DFT results

- Li₃YF₆ (R3, rhombohedral): DFT-HSE06 calculated smallest direct band-gap energy E_g,dir 9.91 eV
- K₂NaInP₂ (Ibam, orthorhombic): DFT-HSE06 calculated smallest direct band-gap energy E_g,dir 1.89 eV
- Lu₂AgCuSe₄ (Pmn2₁, orthorhombic): DFT-HSE06 calculated smallest direct band-gap energy E_g,dir 2.54 eV
- HgZn₂S₃ (Imm2, orthorhombic): DFT-HSE06 calculated smallest direct band-gap energy E_g,dir 2.07 eV